When a Ga atom (bonded to 4 O; 2.75 Å from the defect) (the higher in shift of 2 such) at interstitial H (charge -1; as a hydroxyl; nearest metals Zn at 2.2 Å, Ga at 2.6 Å, Ga at 2.7 Å, Ga at 2.8 Å and Ga at 2.9 Å) in amorphous Ga-Zn oxide (Ga:Zn = 5:1) is calculated with r2SCAN (remark: not checked against measurements; a learned potential made the glass; metals trap two of the electrons; includes a lasting rearrangement of the glass; without the cell's charged background, about 0.2 eV higher per unit of positive charge; with the core hole its sign may differ), the initial-state gallium 1s core-electron binding energy minus its mean value in the film without defects is -0.09 eV and the Ga 1s binding energy shift in the initial-state approximation, relative to the same atom without the defect is -0.32 eV.

We ran r2SCAN on a Ga atom (bonded to 4 O; 3.60 Å from the defect) at an O vacancy holding one H (charge +1; as H on metal; the missing O was bonded to 3 Ga; nearest metals Ga at 1.6 Å, Ga at 2.2 Å, Ga at 2.7 Å, Zn at 3.2 Å and Ga at 3.5 Å) in amorphous oxide of Ga and Zn in the atomic ratio 2:1 (remark: not checked against measurements; a learned potential made the glass; without the cell's charged background, about 0.2 eV higher per unit of positive charge; with the core hole its sign may differ) and found that its initial-state gallium 1s core-electron binding energy minus its mean value in the film without defects is 0.04 eV and its Ga 1s binding energy shift in the initial-state approximation, relative to the same atom without the defect is -0.11 eV.

We ran r2SCAN on a Ga atom (with a share of the trapped electrons; neighbours O at 1.89, 1.89 and 1.95 Å; nearest metal Ga at 2.64 Å; 1.67 Å from the defect) at an O vacancy (charge 0; the missing O was bonded to 3 Ga; nearest metals Ga at 1.6 Å, Ga at 1.7 Å, Ga at 2.4 Å, Zn at 3.0 Å and Zn at 3.4 Å) in amorphous Ga-Zn oxide (Ga:Zn = 1:1) (remark: not checked against measurements; a learned potential made the glass; with the core hole its sign may differ) and found that its initial-state gallium 1s core-electron binding energy minus its mean value in the film without defects is 0.28 eV and its Ga 1s binding energy shift in the initial-state approximation, relative to the same atom without the defect is 0.05 eV.

When a Ga atom (bonded to 5 O; 3.94 Å from the defect) at an O vacancy (charge 0; the missing O was bonded to 1 In, 1 Ga and 1 Zn; nearest metals In at 1.8 Å, Ga at 2.0 Å, Zn at 2.2 Å, In at 3.3 Å and In at 3.5 Å) in amorphous oxide with a metal composition of In:Ga:Zn = 2:3:1 is calculated with r2SCAN (remark: not checked against measurements; a learned potential made the glass; includes a lasting rearrangement of the glass; with the core hole its sign may differ), the initial-state gallium 1s core-electron binding energy minus its mean value in the film without defects is -0.22 eV and the Ga 1s binding energy shift in the initial-state approximation, relative to the same atom without the defect is 0.06 eV.